Compound; Symmetry; Case; Functional; Remark; Result
L12 Ni3Pt; Pm-3m; under an applied pressure of 6 GPa; PBEsol; doubtful; average electron speed at the Fermi level 2.284 10⁵ m/s
Al12W; Im-3; -; revTPSS; -; near-Fermi-level density of states (DOS, window half-width ≈ 0.4 eV) 0.312 states/eV per atom